{"compound": "free-standing (110) slab of polar orthorhombic (Pca21) HfO2 with 8 cation layers", "system": "polar axis [001], no adsorbates", "method": "r2SCAN+rVV10", "remark": "not checked against measurements; the k-mesh can miss a band edge", "ionisation energy (mean of both faces) [eV]": 5.85, "electron affinity (mean of both faces) [eV]": 1.61, "computed band gap (counting any surface states) [eV]": 4.24}
{"compound": "a free-standing (101) film of 5 cation layers cut from tetragonal (P42/nmc) ZrO2", "system": "indexed on a 3.6 × 3.6 × 5.2 Å cell, with 1 NH3 taken up on each face per 45 Å² cell", "method": "r2SCAN+rVV10", "remark": "the same calculation in HSE06 missed its lab check; sensitive to the arrangement of H; the k-mesh can miss a band edge", "ionisation energy (from the bulk band edge, mean of both faces) [eV]": 6.14}